Computed values

According to hybrid DFT (HSE06), Al3 O7 Sr1 Y1 (space group Cmm2) has a computed band-gap energy of 5.96 eV.

According to DD-r2SCANH with spin-orbit coupling, dolomite-type barium titanium borate (space group R-3) has a computed band-gap energy of 5.43 eV.